DFT results

Fe5B2P in I4/mcm, tetragonal / r2SCAN / E_f -0.30 eV/atom
RaSr2TeO6 in R3m, rhombohedral / an optimally tuned hybrid (PBE-based, with a spin-orbit correction) / calculated energy difference ΔE_g between the smallest direct and fundamental band gaps using the optimally tuned (OT) hybrid 0.00 eV